First-principles data

With DFT-PBEsol, we obtain for Y4Ga2SnGe3 (Cm) a N(E) within ~0.4 eV of EF of 0.488 states/eV per atom, a shear modulus (VRH average) of 41.32 GPa, a Young's modulus E in the Hill approximation of 105.5 GPa, a frequency of the highest optical mode at Γ in the computed cell of 223.1 cm^-1, a mixing energy relative to Y2GaGe2 and Y2GaSn2 in the Immm structure of 18.07 meV/atom and a Poisson's ratio from the Hill-averaged bulk and shear moduli of 0.276. Calculations on the point defect Se_O (next to 1 Fe and 1 Ti) in SrBiFeTiO6 (R3, No. 146) (1/24 substitution) with TM (remark: not the ground state) yield a total spin moment per cell of 18 μ_B and a maximum local spin moment of 3.945 μ_B. Calculations on the (100) AuSnSb2 surface (Cmmm, No. 65) (8.8 Å thick film) with DFT (r2SCAN) (remark: doubtful) yield a N(E) within ~0.2 eV of EF of 0.733 states/eV per atom. With DFT-PBEsol, we obtain for YTaN2 (P63/mmc, No. 194) a theoretical band gap Eg of 0.00 eV. Calculations on Sr2LaAg6 (P6/mmm, No. 191) with DFT (r2SCAN) yield an a of 8.268 Å, a lattice parameter c of 3.945 Å, a density ρ of 6.836 g cm⁻³, a mean nearest-neighbor separation of 2.960 Å and a shortest interatomic contact of 2.746 Å. Calculations on the (110) AgCu4Zn5 surface (P4/mmm, No. 123) (6.0 Å thick film) with hybrid DFT (HSE06) (remark: doubtful: it includes the strain energy of another functional's geometry) yield a γ_surf of 1.19 J/m². With DFT (r2SCAN), we obtain for LaCuIrGe2 (I-4m2, No. 119) an a of 4.223 Å and a lattice parameter c of 10.43 Å. With hybrid DFT (HSE06), we obtain for the point defect Se_O (site 3 of 5) in monoclinic Sc2O3 (1/27 substitution) a substitution energy E_sub of 5.63 eV.